Computed values

r²SCAN with a full core hole gives an O atom (neighbours Ga at 1.87 Å (which has 4 O), Ga at 1.91 Å (5 O), Zn at 2.15 Å (4 O), Zn at 2.24 Å (3 O); 3.17 Å from the defect) at an O vacancy (charge 0; the missing O was bonded to 1 Ga and 3 Zn; nearest metals Ga at 1.6 Å, Zn at 1.8 Å, Zn at 1.8 Å, Zn at 3.1 Å and Ga at 3.4 Å) in InGaZnO4 (amorphous, quench rate = 3 K/ps) (broadening width 1 eV, energies corrected to reproduce the experimental peak in ZnO) (remark: not checked against measurements; a learned potential made the glass) a cross section at the 1st of 3 maxima in the O K-edge NEXAFS spectrum of 1.43 Mb, a cross section at the 2nd of 3 maxima in the O K-edge NEXAFS of 1.05 Mb and an oxygen K-edge X-ray absorption cross section at peak 3 of 3 of 0.35 Mb.